Simulation summary

optB88-vdW gives Cu2CdSnO4 in I4mm (at 5 GPa) a volume of 12 Å³ per atom.
PBEsol predicts that monoclinic Mn$_{2}$SiTeO$_{7}$ in #8 has a volume of 12 Å³ per atom.